Computed values

Formula; System; Functional; Remark; Photoluminescence linewidth at 0 K for recombination of a valence-band hole with the defect in charge state -3 [eV]
monoclinic HfO₂; C_O-La_Hf associate, at the O site with 4 Hf neighbors (average distance 2.20 Å), spin moment 1 μB in the -2 charge state and 0 μB in the -3 charge state, with the -3 charge state in a metastable structure; DD-r2SCAN; "the pair isn't bound at some charges; the host also self-traps holes; such values missed their lab check"; 0.49